Compound  Symmetry  Case  Theory  Remark  Result
(001)-oriented Ag4SnSe5 surface  P-1  -  r2SCAN+rVV10  -  work function φ 5.33 eV
Rb7O3  P2/m  no spin  r2SCAN+rVV10  -  formation energy from the elements -0.96 eV/atom
Hf2CuGe2  P4/mbm  -  DFT-r2SCAN  -  cell volume per atom 16.9 Å³ per atom
Mn3FeCo4  P4/mmm  -  r2SCAN+rVV10  -  formation energy from the elements -0.17 eV/atom
GdSbI6  C2  -  r2SCAN+rVV10  -  modulus of rigidity (G) 7 GPa; Young's modulus of elasticity 17 GPa
Ta3SiC  Cmcm  (130) surface  DFT-r2SCAN  -  r²SCAN adsorption energy of F -1.572 eV
In2Se2S  Cc  -  DFT-HSE06  -  calculated energy gap 1.96 eV
(112)-oriented Ti3Ru surface  Immm  -  DFT-r2SCAN  -  work function φ 4.38 eV
Zr2Co17  R-3m  -  DFT-r2SCAN  -  average energy of a set of vacancies 1.51 eV
Fe11Co5  P4/mmm  -  DFT-r2SCAN  -  Wulff shape elongation 1; Wulff shape flatness 1; surface energy weighted by Wulff facet area fractions 2.77 J/m²; nanoparticle formation energy (size 5 nm) 0.091 eV/atom; equilibrium morphology sphericity 0.97
Pd5Cd3  Cmmm  -  DFT-r2SCAN  -  volumetric mass density 11.00 g/cm^3; formation energy ΔEcp relative to the most competing phases -1 meV/atom; cohesive energy 3.36 eV/atom; total density of states (TDOS) at EF 0.29 per eV per atom
MgMo2O7  P21/c  -  DFT-r2SCAN  -  K0 32 GPa
(211)-oriented BaAl11 surface  I41/amd  -  DFT-r2SCAN  -  surface energy σ 0.83 J/m²
Ca6HfS8  Fm-3m  -  DFT-HSE06  -  calculated direct band gap 3.28 eV
(211)-oriented La3Bi5O12 surface  I-43m  -  DFT-r2SCAN  may be polar  surface energy σ 0.78 J/m²
Li3YS3  R-3  -  r2SCAN+rVV10  -  formation energy from the elements -1.84 eV/atom
CuFeSe2  P-42m  (100) surface  DFT-r2SCAN  -  r²SCAN adsorption energy of H -0.11 eV
AgMg2GaSe4  I-42m  -  r2SCAN+rVV10  -  net magnetic moment μ 0.00 μ_B/atom
CaZn2N2  P-3m1  -  HSE06 with spin-orbit coupling where it matters, averaged at 300 K, over all directions  -  HSE06 mean hole effective mass mh* 0.72 m_e
LiNi2F5  Cmcm  -  DFT-r2SCAN  -  calculated direct band gap 3.20 eV
Ba8HfZr7O24  I4/mmm  -  DFT-r2SCAN  -  volumetric mass density 6.44 g/cm^3; formation energy ΔEcp relative to the most competing phases 0 meV/atom; cohesive energy 6.87 eV/atom
Zr4NiP  P4/nbm  -  DFT-r2SCAN  -  formation energy from the elements -0.72 eV/atom
YPt2In  P63/mmc  -  DFT-r2SCAN  -  K0 135 GPa
(100)-oriented Hf3Pb surface  I4/mmm  -  DFT-r2SCAN  -  work function φ 3.93 eV